Simulation summary

decomposition SiF2I2* → SiFI2* + F* over MnP-structured RhSi (011), Si termination, axes b < a < c by RPBE//rev-vdW-DF2 (remark: not checked against measurements) → ΔE_r (each adsorbed species calculated separately) -1.24 eV
bare TiN(111), ending in Ti, etch step XeF2(g) → F (on 3 Ti) + XeF (near the surface, with no covalent bond to it) (XeF2 breaking its Xe-F bond), 0.93 nm² cell by RPBE//r2SCAN+rVV10 (remark: not checked against measurements; its electronic state is in doubt; r2SCAN+rVV10's magnetism here may be an artefact) → reaction energy from the separated reactants to the product -4.40 eV
(101)-oriented α-cristobalite SiO2 with 4.9 single surface silanol groups per square nanometer, etch step (*O)2HfF2 + HF(g) → (*O)HfF3 + *OH (HF breaking the Hf-O back bond; once the site has reacted with 1 HF; Hf in place of the reacting Si atom; the site also has a dative bond to *OH), cell area 1.63 nm² by RPBE//r2SCAN+rVV10 (remark: not checked against measurements; other bonds change too) → relative energy of the product at the best site found (separated reactants as zero) -0.47 eV
reaction NHNH* → 2 NH* on Mo/N-terminated β-Mo2N(001) by RPBE//rev-vdW-DF2 (remark: not checked against measurements) → ΔE_r (each adsorbed species calculated separately) -1.29 eV
formation of cyclo[C(CHCH3)CHCHCHCH]* and H* from adsorbed C5H4Et on Ir(111) by r2SCAN+rVV10//rev-vdW-DF2 (remark: not checked against measurements) → ΔE_r (each adsorbed species calculated separately) -0.69 eV
bare NiSi(010), in the setting Pnma, whose b is the shortest axis, reaction HfCl4 → HfCl3* + Cl* at a full inhibitor layer of butanethiol (bound by BuSH → C4H9S* + H*; 4.4 per nm²), 1.13 nm² cell by optB88-vdW//r2SCAN+rVV10 (remark: not checked against measurements; other bonds change too; the slab has a lower form) → energy of the adsorbed products relative to the separated reactants 0.23 eV
methyl-terminated OSG (SiCOH) with Me/Si = 1.0 (Si22C22O33H66 cell), reaction Si-CH3 + H2 → Si-H + CH4 of one molecule with one Si-CH3 bond, a single 1.85 Å bond, picked for its low product energy, between the attacked Si (bound to 3 O, 1 C) and the leaving C (bound to 3 H, 1 Si, angles to the bond 110°, 110°, 113°) by PBE0-D3(BJ) on r2SCAN+rVV10 geometries (remark: the same calculation in r2SCAN+rVV10 missed its lab check on reaction energies; the glass is a bond-switching model) → energy of reaction (referenced to the free gas and pristine glass, with the byproduct desorbed to the gas phase, negative when favorable) -0.16 eV
fluorinated β-Ga2O3(010) with 11.6 F/nm², ligand transfer F* + SiHCl(CH3)2 → Cl* + SiHF(CH3)2, which hands Cl to a top Ga atom (originally bonded to 3 F and 2 O), 1.37 nm² supercell by r2SCAN+rVV10 (remark: not checked against measurements; the ligand ends on another atom; the surface is metastable, as it has a lower form) → overall reaction energy, separated reactants to separated products -0.72 eV
reaction Mo(N(CH3)2)2* + H* → Mo(N(CH3)2)* + HN(CH3)2* on Mo(111) by rev-vdW-DF2 (remark: this method puts whole depositions too far uphill) → ΔE_r (each adsorbed species calculated separately) 0.69 eV
reaction Ru(EtCp)2* + O* → Ru(cyclo[C(CHCH3)CHCHCHCH])(EtCp)* + OH* on Ru(10-11) by RPBE//rev-vdW-DF2 (remark: this method puts whole depositions too far uphill) → ΔE_r (each adsorbed species calculated separately) -1.00 eV
a-WO3 surface (4.1 OH nm⁻²) representing the native oxide of tungsten, reaction O-H* + HfCl4 → O-HfCl3* + HCl at a full inhibitor layer of acetic acid (bound by AcOH + OH* → C2H3O2* + H2O; 3.4 per nm²), surface cell area 1.46 nm² by HSE06-D3(BJ)//r2SCAN+rVV10 (remark: not checked against measurements; one patch of a glass that a learned potential made) → energy of the adsorbed products relative to the separated reactants -0.67 eV, overall reaction energy, separated reactants to separated products -0.35 eV
(2×1) Si(100) with Cl on every dimer atom, one each, etch step (*Si)SiCl3 + *Si-Cl → *Si-*Si + SiCl4(g), where the two that stay were already bonded before the step (SiCl4 leaving, with a neighbour's Cl; once the site has reacted with 2 HCl), 1.18 nm² supercell by r2SCAN+rVV10 (remark: not checked against measurements; includes the strain of a crowded layer) → reaction energy to the adsorbed products, before desorption 0.76 eV
H-passivated GaN(000-1), except at the reaction site, reaction CH3* + H* → CH4(g) (recombinative desorption) at two neighbouring top atoms (N-CH3 and N-H), θ(H) = 3/4, in-plane cell area 1.05 nm² by r2SCAN+rVV10 (remark: not checked against measurements) → reaction energy with products at infinite separation 3.69 eV
reaction SiH4* + Cl* → SiH3* + HCl* on Si-terminated C54-TiSi2(111) precovered with 10.3 Cl per nm², supercell area of 1.36 nm² by optB88-vdW//rev-vdW-DF2 (remark: not checked against measurements; the surface itself rearranges; the layer rearranges into a lower form than its reference; an adsorbed state may be short-lived; the layer has a lower arrangement that the search missed; may include a further rebuilding of the surface) → ΔE_r (each adsorbed species calculated separately) 0.94 eV
H-terminated Ge(001)-(2×1), reaction H* + H* → H2(g) (recombinative desorption) at neighbouring atoms of two dimers in one row (Ge-H and Ge-H), 2.56 nm² supercell by rev-vdW-DF2//r2SCAN+rVV10 (remark: not checked against measurements) → reaction energy with products at infinite separation 1.18 eV, reaction energy to the adsorbed products, before desorption 1.31 eV, desorption energy of the gaseous product -0.13 eV
pristine GaAs(001) c(4×4)β, reaction CBr4(g) → CBr3* + Br* (dissociative adsorption) at the two atoms of one dimer (bare As and bare As), middle dimer of the dimer group, 1.28 nm² slab cell by HSE06-D3(BJ)//r2SCAN+rVV10 (remark: not checked against measurements) → reaction energy relative to the separated reactants -0.68 eV
Cu2O(100) with a bridging OH density of 5.6 nm⁻², as a model of the native oxide on Cu, reaction C4H12NOSi* + H* → C4H13NOSi at a full inhibitor layer of bis(dimethylamino)dimethylsilane (bound by SiMe2(NMe2)2 + H* → SiC4H12N* + C2H7N; 1.4 per nm²), surface cell area 1.43 nm² by r2SCAN+rVV10 (remark: this method missed its lab check on layers' densities and losses) → reaction energy before product desorption 1.80 eV
decomposition of *CH3CC to *CH3C and *C over γ-TiAl(110) with Al termination by optB88-vdW//rev-vdW-DF2 (remark: not checked against measurements) → ΔE_r (each adsorbed species calculated separately) 0.05 eV
reaction Al(C2H5)2(Cp)* → Al(C2H5)2* + (Cp)* on Al-terminated RuAl(100) by RPBE//rev-vdW-DF2 (remark: this method puts whole depositions too far uphill) → ΔE_r (each adsorbed species calculated separately) -0.15 eV
surface reaction Al(CH2CHCH2)Cl_ads → Al(CH2CHCH2)_ads + Cl_ads on CoAl(110), Al/Co termination by RPBE//rev-vdW-DF2 (remark: this method puts whole depositions too far uphill) → ΔE_r (each adsorbed species calculated separately) 0.36 eV
reaction Ta(N(CH3)2)2(NH2)* → Ta(N(CH3)2)2* + NH2* on N-terminated ε-TaN(10-11) by RPBE//rev-vdW-DF2 (remark: this method puts whole depositions too far uphill) → ΔE_r (each adsorbed species calculated separately) -0.50 eV
SiBr2Cl* → SiBrCl* + Br* on the Si-terminated Mo3Si(110) surface by RPBE//rev-vdW-DF2 (remark: not checked against measurements) → ΔE_r (each adsorbed species calculated separately) 0.00 eV
(100) face of MgO with no preadsorbed species, etch step F2(g) → F (on 1 Mg and 1 O) + F (on 1 Mg) (F2 breaking its F-F bond), cell area 1.41 nm² by RPBE//r2SCAN+rVV10 (remark: not checked against measurements) → reaction energy from separated reactants to product -1.12 eV
five-coordinate site of α-AlF3(01-12), ligand transfer F* + SiHCl(CH3)2 → Cl* + SiHF(CH3)2, which hands Cl to a top Al atom (originally bonded to 5 F), 1.92 nm² supercell by rev-vdW-DF2//r2SCAN+rVV10 (remark: not checked against measurements; the ligand ends on another atom) → overall reaction energy, separated reactants to separated products -0.01 eV, product desorption energy 0.69 eV
(0001) surface of β-Si3N4 with 6.0 OH and 6.0 NH groups per square nanometre, reaction O-H* + Ru(dmpd)2 → O-Ru(dmpd)* + Hdmpd (Ru(dmpd)2 = bis(2,4-dimethylpentadienyl)ruthenium), surface cell area 1.50 nm² by optB88-vdW//r2SCAN+rVV10 (remark: not checked against measurements; the slab has a lower form) → energy of the adsorbed products relative to the separated reactants -0.59 eV, overall reaction energy, separated reactants to separated products 0.77 eV, reaction energy between isolated reactants and isolated products, surface annealed 0.61 eV, desorption energy of the gaseous by-product 1.36 eV
the reaction C2H6* → 2 CH3* on Si-terminated IrSi(011) (axes b < a < c) by rev-vdW-DF2 (remark: not checked against measurements) → ΔE_r (each adsorbed species calculated separately) -0.95 eV
amorphous Al2O3 with 7.2 OH/nm², reaction [C6H4N3]* + Mo(CO)6 → [C6H4N3]Mo(CO)5* + CO at a full inhibitor layer of benzotriazole (bound by benzotriazole + OH* → C6H4N3* + H2O; 3.6 per nm²), less one molecule per cell,, surface cell area 1.11 nm² by ωB97M-V//r2SCAN+rVV10 (remark: not checked against measurements; one patch of a glass that a learned potential made; the slab has a lower form) → energy of the adsorbed products relative to the separated reactants -0.43 eV, overall reaction energy, separated reactants to separated products -0.22 eV
the reaction tmeda* + O* → CH3N(CH3)CH2CHN(CH3)CH3* + OH* on Co(0001), tmeda: tetramethylethylenediamine by rev-vdW-DF2 (remark: not checked against measurements) → ΔE_r (each adsorbed species calculated separately) 0.06 eV
reaction Ni(tmeda)Cl* + Al(CH3)2Cl2* → Ni(tmeda)(CH3)Cl* + Al(CH3)Cl2* on Al/Ni-terminated NiAl(110), tmeda: tetramethylethylenediamine by RPBE//rev-vdW-DF2 (remark: this method puts whole depositions too far uphill; a bond is so stretched that an adsorbate may be little more than its pieces) → ΔE_r (each adsorbed species calculated separately) 0.39 eV
amorphous HfO2 with 6.7 OH/nm², reaction OH* + EtOH → OEt* + H2O (EtOH = ethanol), surface cell area 1.19 nm² by rev-vdW-DF2//r2SCAN+rVV10 (remark: not checked against measurements; one patch of a glass that a learned potential made) → energy of the adsorbed products relative to the separated reactants -0.86 eV, overall reaction energy, separated reactants to separated products -0.04 eV, desorption energy of the gaseous by-product 0.82 eV
surface reaction CHOH_ads → HCO_ads + H_ads on Al3Sc(111), Al/Sc termination by optB88-vdW//rev-vdW-DF2 (remark: not checked against measurements) → ΔE_r (each adsorbed species calculated separately) -0.71 eV
formation of cyclo[C(CHCH3)CHCHCHCH]* and H* from adsorbed C5H4Et on Rh(211) by optB88-vdW//rev-vdW-DF2 (remark: not checked against measurements) → ΔE_r (each adsorbed species calculated separately) -0.31 eV